Computed values

IrRe<sub>3</sub> in Pm-3m
functional: DFT (PBEsol)
formation energy from the elements: -0.10 eV atom⁻¹

K2Au2SeS3 in Amm2
functional: r2SCAN+D3(BJ)
remark: doubtful: it includes the strain energy of another functional's geometry
formation energy from the elements: -0.72 eV atom⁻¹

Mo2RhNi in I4/mmm
functional: PET-OMat-S (machine-learned potential)
formation energy from the elements: -0.07 eV atom⁻¹

CaVO<sub>2</sub> in R-3m
functional: RPA@r2SCAN
remark: not the ground state
formation energy from the elements: -2.55 eV atom⁻¹